Calculated properties

revTPSS gives Hf4N [Pm-3m] (uniaxial strain ε = -0.75% along [001]) a density of states N(E) averaged over approximately E_F ± 0.2 eV of 0.859 states/eV per atom, an energy relative to the unstrained structure of 0.606 meV per atom and a uniaxial stress σ (positive in tension) of -1.448 GPa.
rev-vdW-DF2 predicts that ScMnPb [P6_3/mmc] has a density of states N(E) averaged over approximately E_F ± 0.2 eV of 0.971 states/eV per atom, a spin polarization around the Fermi energy of -55.67 % and a largest atomic spin magnetic moment of 3.226 Bohr magnetons.
optPBE-vdW predicts that WAlS4 [Cmmm] (strained +1.8% in shear between [100] and [001]) has a density of states N(E) averaged over approximately E_F ± 0.2 eV of 0.615 states/eV per atom, an energy relative to the unstrained structure of 1.196 meV per atom and a shear stress σ_s of 1.087 GPa.
MS1 gives PdAgC2 [P6_3/mmc] (lattice fixed to that of PdAgO2) a density of states N(E) averaged over approximately E_F ± 0.2 eV of 0.795 states/eV per atom.
DFT (LDA) predicts that NbVPt8 [Cmmm] (lattice fixed to that of NbVAu8) has a density of states N(E) averaged over approximately E_F ± 0.2 eV of 1.367 states/eV per atom.
optB86b-vdW gives Mg2SbN [R-3m] (lattice fixed to that of Mg2BiN) a density of states N(E) averaged over approximately E_F ± 0.2 eV of 0.136 states/eV per atom.
HISS gives MoPd2 [Cmcm] a density of states N(E) averaged over approximately E_F ± 0.2 eV of 0.368 states/eV per atom.
DFT-PBEsol predicts that SrAgO2 [P4/mmm] (-0.8% uniaxial strain along [001]) has a density of states N(E) averaged over approximately E_F ± 0.2 eV of 0.159 states/eV per atom, a mean Fermi speed of 8.061 10⁵ m/s, an energy relative to the unstrained structure of 0.390 meV per atom and a uniaxial stress σ (positive in tension) of -1.080 GPa.